Calculated properties

DFT (PBEsol) gives tetragonal TiMoSi4 (#123) an electronic density of states near the Fermi level (within about 0.2 eV) of 0.332 states/eV per atom, a direction-averaged ωp of 4.387 eV, a basal-plane Drude plasma energy ħω_p of 4.786 eV, a c-axis Drude plasma frequency of 3.453 eV, a product of resistivity and electron mean free path, averaged over directions of 14.59 10⁻¹⁶ Ω m² and a basal-plane ρλ of 12.56 10⁻¹⁶ Ω m².
DFT (PBEsol) predicts that Sr2CuZn (R3m) (+3.6% uniaxial strain along [11-20], other dimensions held) has an electronic density of states near the Fermi level (within about 0.2 eV) of 0.681 states/eV per atom, a mean Fermi velocity ⟨vF⟩ of 4.929 10⁵ m/s, an elastic strain energy of 5.311 meV atom⁻¹ and a uniaxial stress (+ tensile, − compressive) of 1.539 GPa.